Simulation summary

Be2TeO [P-4m2]
functional: HSE06
remark: doubtful: it includes the strain energy of another functional's geometry
mixing energy relative to BeTe and BeO in the F-43m structure: 756.7 meV atom⁻¹